Compound; Space group; Case; Method; Remark; Result
MgLa₃Ru; Pm3̄m, #221; -; r²SCAN-L; -; ΔE_f -0.2 eV per atom
NbRh₃B; Pm3̄m, #221; -; DFT (PBEsol); -; "Poisson's ratio (Voigt–Reuss–Hill average) 0.378; longitudinal wave velocity of the polycrystalline aggregate 5.834 km/s; speed of sound (shear waves, polycrystal) 2.583 km/s; Θ_D (elastic) 366.2 K"
Sr2La2NiW2O12; R-3m; -; BLYP; -; theoretical energy band gap 1.6 eV
TiCo₄Al₃; I4/mmm, #139; at p = 6 GPa; r2SCAN meta-GGA; -; "density of states N(E) averaged over approximately E_F ± 0.2 eV 0.468 states/eV per atom; DOS spin polarization near E_F 70.44 %; highest spin moment of any atom 0.496 μ_B"
Ca3Al3Sn2VO14; P321; -; rSCAN; doubtful: it includes the strain energy of another functional's geometry; ΔE_f -2.7 eV per atom
ordered W₀.₅Mo₀.₅O₃; R3m, #160; -1% (0001) biaxial strain; DFT (PBEsol); -; average volume per atom 14 A^3/atom
C₄H₁₀N₄S₂; P2₁/c, #14; -; rVV10; -; directionally averaged hole effective mass (harmonic mean) 2.134 m_0
CaMnAs₂; I4/mmm, #139; at p = 1.5 GPa; PBEsol+DMFT; -; "max. long-lived d moment (PM state) 4.143 μ_B; largest instantaneous d-shell magnetic moment 4.248 μ_B"
Gd₉ZnGa₂; Cmmm, #65; -; optPBE-vdW; -; magnetization M 5.6 Bohr magnetons per atom
NaBiTi₂O₆; Cmm2, #35; same cell size and shape as NaBiSn₂O₆; DFT (PBEsol); -; directionally averaged hole effective mass (harmonic mean) 1.743 m_0
TaMo₂Se₆; Cm, #8; -2.4% equibiaxial strain in (001), other strain components zero; r²SCAN+D3(BJ); -; "avg. NN distance r_NN 2.521 Å; shortest center-to-vertex distance in the Se coordination polyhedron 2.500 Å; first-shell Se bond distance (max.) 2.561 Å"
Mn4GaC2As; P-6m2; at 3 GPa; r2SCAN meta-GGA; -; "density of states N(E) averaged over approximately E_F ± 0.2 eV 0.444 states/eV per atom; DOS spin polarization near E_F -24.53 %; highest spin moment of any atom 2.535 μ_B"
MnFe₂Co₄Pt₂; P3m1, #156; +2% (0001) biaxial strain; HISS; doubtful: the cells may be in different spin or electronic states, so their differences needn't come from the stated change; magnetization M 2.2 Bohr magnetons per atom
Lu₄Pd₅In; P4/mmm, #123; -; DFT (PBEsol); -; "single-crystal elastic constant C33 176.7 GPa; single-crystal elastic constant C44 45.10 GPa; Poisson's ratio (Voigt–Reuss–Hill average) 0.329; longitudinal wave velocity of the polycrystalline aggregate 3.862 km/s; speed of sound (shear waves, polycrystal) 1.952 km/s; Θ_D (elastic) 243.9 K"
WCo₂Ni; P4/mmm, #123; [001] axis strained uniaxially by +2.4%; HSE06 hybrid DFT; doubtful: the average over energy may be far from the value at the Fermi level itself, and can even change the other way; density of states N(E) averaged over approximately E_F ± 0.2 eV 0.274 states/eV per atom
MoS2; P-6m2; +1.5% biaxial strain in the (0001) plane; PET-OMat-S+D3(BJ) (machine-learned potential); -; "E_strain 6.371 meV atom⁻¹; ⟨σ_∥⟩ (tension positive) 3.722 GPa"